DFT results

Compound, Symmetry, System, Functional, Result
PrRbS2, R-3m, -, r²SCAN+rVV10, Rb root mean square displacement (1D RMSD) at 298 K 0.126 angstrom; Pr root mean square displacement (1D RMSD) at 298 K 0.090 angstrom; S root mean square displacement (1D RMSD) at 298 K 0.097 angstrom
NdPS, Pnma, at a temperature of 600 K, r²SCAN, phonon thermal conductivity in the a direction inside one 100 nm grain 2.4 W/mK; κ_L along b in a single 100 nm grain 3.2 W/mK; grain-interior phonon thermal conductivity parallel to c at 100 nm grain size 1.2 W/mK